Calculated properties

At the r2SCAN+rVV10 + transition-state theory with a kT/h prefactor level, an O vacancy near the interface of amorphous HfO2 on monolayer WS2 (3.2 Å into the amorphous HfO2 from interface 1, total charge +1, reaction: H in the O vacancy → the vacancy + H on a nearby anion) (remark: one path at one site in one model; not checked against measurements) shows a base-10 logarithm of the zero-point-corrected forward rate in s⁻¹ at 125 °C of -17.7 and a base-10 logarithm of the zero-point-corrected forward rate in s⁻¹ at 400 °C of -4.9.
According to RPBE + transition-state theory with a kT/h prefactor, a Si dangling bond (backed by three Si, a centre of the Pb family) near the interface of SiO<sub>2</sub> on a Si(001) substrate (model #2) (1.2 Å into the Si from interface 2, total charge 0, reaction: Si-H + H2O → Si-OH + H2) (remark: one path at one site in one model; a route with other bond changes is lower; not checked against measurements) has a base-10 logarithm of the zero-point-corrected forward rate in s⁻¹ at 125 °C of -7.1, a base-10 logarithm of the zero-point-corrected forward rate in s⁻¹ at 400 °C of 1.3, a log10 of the ZPE-corrected reverse rate constant in s⁻¹ at 125 °C of -12.4 and a log10 of the ZPE-corrected reverse rate constant in s⁻¹ at 400 °C of -1.9.
According to r2SCAN+rVV10 + transition-state theory with a kT/h prefactor, an O vacancy near the interface of amorphous Al2O3 on bixbyite In2O3(001) (2.4 Å into the bixbyite In2O3 from interface 1, total charge 0, reaction: the O vacancy + H2 → 2 H on its cations) (remark: one path at one site in one model; not checked against measurements) has a base-10 logarithm of the zero-point-corrected forward rate in s⁻¹ at 125 °C of 10.0 and a base-10 logarithm of the zero-point-corrected forward rate in s⁻¹ at 400 °C of 11.4.
At the HISS + transition-state theory with a kT/h prefactor level, an O vacancy near the interface of monoclinic-phase HfO<sub>2</sub>(001) on an amorphous SiO<sub>2</sub> layer (6.0 Å into the amorphous SiO2 from interface 1, total charge 0, reaction: Si-Si + H2O → Si-OH + H-Si) (remark: one path at one site in one model; may include a change elsewhere in the stack; not checked against measurements) shows a base-10 logarithm of the zero-point-corrected forward rate in s⁻¹ at 125 °C of -11.4, a base-10 logarithm of the zero-point-corrected forward rate in s⁻¹ at 400 °C of -1.2, a log10 of the ZPE-corrected reverse rate constant in s⁻¹ at 125 °C of -20.2 and a log10 of the ZPE-corrected reverse rate constant in s⁻¹ at 400 °C of -6.4.
According to RPBE + transition-state theory with a kT/h prefactor, a threefold-coordinated Si atom (Si_3≡Si•) near the interface of HfO<sub>2</sub>/SiO<sub>2</sub> on Si(001) (0.6 Å into the Si from interface 4, the lower (001) face of Si against SiO2, total charge 0, reaction: Si• + NH3 → Si-NH2 + H) (remark: one path at one site in one model; the released atom ends up bonded, not free; the bonds that change differ from those named; not checked against measurements) has a base-10 logarithm of the zero-point-corrected forward rate in s⁻¹ at 125 °C of -1.4 and a base-10 logarithm of the zero-point-corrected forward rate in s⁻¹ at 400 °C of 4.7.
According to r2SCAN + transition-state theory with a kT/h prefactor, O vacancy in the vicinity of the a-InGaZn<sub>4</sub>O<sub>7</sub>/a-HfO<sub>2</sub> interface (0.2 Å into the amorphous HfO2 from interface 1, total charge +1, reaction: H in the O vacancy → the vacancy + H on a nearby anion) (remark: one path at one site in one model; a lower spin state wasn't relaxed; not checked against measurements) has a base-10 logarithm of the zero-point-corrected forward rate in s⁻¹ at 125 °C of -12.3 and a base-10 logarithm of the zero-point-corrected forward rate in s⁻¹ at 400 °C of -1.7.
At the HSE06 + transition-state theory with a kT/h prefactor level, a N3≡Si• dangling bond near the Si<sub>3</sub>N<sub>4</sub>/Al<sub>0.25</sub>Ga<sub>0.75</sub>N polar-face interfaces (5.1 Å into the amorphous Si3N4 from interface 2, the N face, (000-1), of Al0.25Ga0.75N against Si3N4, total charge 0, reaction: Si• + H2 → Si-H + H) (remark: one path at one site in one model; not checked against measurements) shows a base-10 logarithm of the zero-point-corrected forward rate in s⁻¹ at 125 °C of 8.9 and a base-10 logarithm of the zero-point-corrected forward rate in s⁻¹ at 400 °C of 10.8.
At the HISS + transition-state theory with a kT/h prefactor level, a regular O atom near the interface of amorphous SiO2 on amorphous InGaZnO4 (model 2) (1.8 Å into the amorphous SiO2 from interface 2, total charge +1, reaction: O-H → H on another O, sought towards the channel's middle) (remark: one path at one site in one model; not checked against measurements) shows a base-10 logarithm of the zero-point-corrected forward rate in s⁻¹ at 125 °C of 2.5 and a base-10 logarithm of the zero-point-corrected forward rate in s⁻¹ at 400 °C of 7.0.
According to HISS + transition-state theory with a kT/h prefactor, a Si dangling bond (backed by two Si and one Ge, a model of the Pb1 centre) near the interface of SiO<sub>2</sub> on Si<sub>0.75</sub>Ge<sub>0.25</sub>(001) coherently strained to Si (1.0 Å into the Si0.75Ge0.25 from interface 1, total charge 0, reaction: Si• + HF → Si-F + H) (remark: one path at one site in one model; a route with other bond changes is lower; an end point may not be fully relaxed; more than one step, with one saddle converged; the path dips below its start; not checked against measurements) has a base-10 logarithm of the zero-point-corrected forward rate in s⁻¹ at 125 °C of -10.5 and a base-10 logarithm of the zero-point-corrected forward rate in s⁻¹ at 400 °C of -0.7.
At the HSE06 + transition-state theory with a kT/h prefactor level, a Si dangling bond backed by two C and one N near the nitrided SiO<sub>2</sub>/4H-SiC(11-20) interface (0.6 Å into the 4H-SiC from interface 1, total charge 0, reaction: Si-H + HF → Si-F + H2) (remark: one path at one site in one model; an end point may not be fully relaxed; not checked against measurements) shows a base-10 logarithm of the zero-point-corrected forward rate in s⁻¹ at 125 °C of -1.6 and a base-10 logarithm of the zero-point-corrected forward rate in s⁻¹ at 400 °C of 4.5.
According to RPBE + transition-state theory with a kT/h prefactor, host Zn-O bond close to the interface of an amorphous HfO<sub>2</sub> film on amorphous In<sub>3</sub>GaZn<sub>2</sub>O<sub>8</sub> (0.9 Å into the amorphous HfO2 from interface 1, total charge 0, reaction: among the atoms of Zn-O + HF, a step that breaks O-H and Hf-O and forms Zn-O, O-Hf and O-H) (remark: one path at one site in one model; a more direct path may be much lower; more than one step, with one saddle converged; not checked against measurements) has a base-10 logarithm of the zero-point-corrected forward rate in s⁻¹ at 125 °C of 0.4, a base-10 logarithm of the zero-point-corrected forward rate in s⁻¹ at 400 °C of 5.7, a log10 of the ZPE-corrected reverse rate constant in s⁻¹ at 125 °C of -6.1 and a log10 of the ZPE-corrected reverse rate constant in s⁻¹ at 400 °C of 1.9.
According to RPBE + transition-state theory with a kT/h prefactor, host In-O bond close to the interface of an amorphous Al<sub>2</sub>O<sub>3</sub> film on amorphous InGaZnO<sub>4</sub> (2.0 Å into the amorphous InGaZnO4 from interface 1, total charge 0, reaction: In-O + NH3 → In-NH2 + H-O) (remark: one path at one site in one model; the bonds that change differ from those named; an end point may not be fully relaxed; more than one step, with one saddle converged; not checked against measurements) has a base-10 logarithm of the zero-point-corrected forward rate in s⁻¹ at 125 °C of 2.8 and a base-10 logarithm of the zero-point-corrected forward rate in s⁻¹ at 400 °C of 7.2.